We ran RPBE//rev-vdW-DF2 on the reaction CH3CH(CH3)OH* → CH3C(CH3)OH* + H* on Mo(110) precovered with 2.3 acac per nm² (1.75 nm² cell, acac: acetylacetonate) (remark: the layer has a lower arrangement that the search missed; the barrier may be too high, as the path starts above the reactants' lowest state) and found that its apparent activation barrier, referenced to the gas-phase reactant is 2.19 eV.